A 2D slab of CrPS₄ (chromium phosphorus tetrasulfide) was studied in HSE06, where its net magnetization equals 0.5 μB/atom. Within PBEsol, InGaAlAs3 in Pmm2 (-0.75% uniaxial strain along [001]) is found to have a calculated band gap of 0.5 eV. PbCdO2 in Pmma was studied in PBE+D3(BJ), where its formation energy equals -1.0 eV per atom. AlMn₃C in Pm3̄m was studied in WC, where its net magnetization equals 0.7 μB/atom. Experimentally, it has a saturation moment per atom of 0.756 μB. Within r²SCAN, CuMgO₂ in P6̄m2 (P3m1-ordered, unlike-pair fraction 50%) is found to have a density of states within about 0.4 eV of the Fermi energy of 0.403 states/eV per atom. Within PBE, Nb₅TiC₃N₃ in Cm is found to have a calculated band gap of 0.0 eV. Within PBE, TiNbN₂ in P3m1 is found to have an average volume per atom of 13 Å3/atom. Ti₂ZrBa₃O₉ in Pmm2 (+1% axial strain in the [001] direction) was studied in r²SCAN, where its calculated band gap equals 2.6 eV. Within revPBE, α-trimagnesium dibismuthide in P3̄m1 is found to have an average volume per atom of 29 Å3/atom. Within PET-OMAD-S (machine-learned potential), YSc₂N₃ in C2/m (remark: without LO-TO splitting) is found to have a highest phonon wavenumber at q = 0 (without LO–TO splitting) of 642 cm⁻¹. Ruddlesden–Popper Sr3Ti2O7 in I4/mmm was studied in r²SCAN, where its electron band mass equals 0.64 m₀. Within PBE+D3(BJ), Ga₃InSe₂S₂ in P3m1 (under biaxial strain of +3.6% in the (101̄0) plane, other dimensions fixed) is found to have a hole conductivity effective mass (directional harmonic mean) of 0.320 m₀, a ΔE vs. the undeformed cell of 11.78 meV per atom and a mean in-plane normal stress in the tension-positive convention of 2.065 GPa. ordered Ga₀.₈Al₀.₂N in I4̄ was studied in PBEsol, where its density ρ equals 5.583 g cm⁻³, its avg. NN distance rNN equals 1.918 Å, its unit-cell edge length a equals 7.071 Å, its lattice parameter c equals 4.473 Å and its average of the 4 shortest interatomic distances from the N site equals 1.937 Å. Within MACE-MPA-0 (machine-learned potential), SnHfSiO6 in P2 (+1% biaxial strain in the (001) plane) is found to have a ΔE vs. the undeformed cell of 1.145 meV per atom and a mean in-plane normal stress in the tension-positive convention of 0.917 GPa. Within MACE-MPA-0+D3(BJ) (machine-learned potential), SnTi₂O₆ in C222 is found to have a lowest optical phonon frequency at Γ (imaginary shown as negative) of -74.88 cm⁻¹. Ta2O5 in Pmmn (-1.5% biaxial strain in the (010) plane, other dimensions held) was studied in PBE, where its hole conductivity effective mass (directional harmonic mean) equals 2.148 m₀, its ΔE vs. the undeformed cell equals 10.21 meV per atom and its mean in-plane normal stress in the tension-positive convention equals -8.072 GPa.